{"formula": "CoAl2Si", "sg": "Pnma", "xc": "r²SCAN", "magnetization M [μB per atom]": 0.0}
{"formula": "hexagonal RuNi3Sb3", "sg": "P6_122", "xc": "r2SCAN+rVV10", "magnetization M [μB per atom]": 0.0}